Calculated properties

According to harmonic transition-state theory on r2SCAN+rVV10//rev-vdW-DF2, the reaction MoH2Cp2* → MoHCp2* + H* on Si-terminated tetragonal MoSi2(112) precovered with 3.0 (Cp) per nm² (1.65 nm² cell) (remark: the same calculation in rev-vdW-DF2 missed its lab check on clean surfaces' barriers; the search may have missed a lower arrangement of the layer; may be too fast, as any rise to the separated fragments isn't counted) has a log₁₀ of the forward rate constant kf (s⁻¹) at 200 °C of 5.3, a log₁₀ of the forward rate constant kf (s⁻¹) at 300 °C of 6.6 and a log₁₀ of the forward rate constant kf (s⁻¹) at 400 °C of 7.6.
At the harmonic transition-state theory on optB88-vdW//rev-vdW-DF2 level, the breakup of surface-bound CH3OH into adsorbed CH3 and OH fragments on the (110) face of molybdenum already carrying 2.7 CH2CHCH2 per square nanometer (supercell area of 1.12 nm²) (remark: the same calculation in rev-vdW-DF2 missed its lab check on clean surfaces' barriers; only an estimate, as no saddle converged) shows a log₁₀ of the forward rate constant kf (s⁻¹) at 200 °C of 6.7, a log₁₀ of the forward rate constant kf (s⁻¹) at 300 °C of 8.0, a log₁₀ of the forward rate constant kf (s⁻¹) at 400 °C of 9.0 and a log10 kb (s⁻¹ per site, unit coverages) at 300 °C of -7.4.
According to harmonic transition-state theory on optB88-vdW//rev-vdW-DF2, the reaction Rh(EtCp)(chd)* + O* → Rh(cyclo[CH2CHCHCHCHCH])(EtCp)* + OH* on Rh(100) (chd: 1,3-cyclohexadiene) (remark: the same calculation in rev-vdW-DF2 missed its lab check on barriers) has a log10(kf/s⁻¹) at 200 °C, per site at unit coverages of -1.4, a log10(kf/s⁻¹) at 300 °C, per site at unit coverages of 1.1 and a log10(kf/s⁻¹) at 400 °C, per site at unit coverages of 2.9.
At the harmonic transition-state theory on optB88-vdW//rev-vdW-DF2 level, [CH3][N]1[Si]2[N]([CH3])[C]12[CH3]* → cyclo[C(CH3)N(CH3)SiN(CH3)]* over Ru(10-11) (remark: the same calculation in rev-vdW-DF2 missed its lab check on barriers; a bond is so stretched that an adsorbate may be little more than its pieces; further bonds break past the saddle) shows a log₁₀ of the forward rate constant kf (s⁻¹) at 200 °C of 11.2, a log₁₀ of the forward rate constant kf (s⁻¹) at 300 °C of 11.6 and a log₁₀ of the forward rate constant kf (s⁻¹) at 400 °C of 11.8.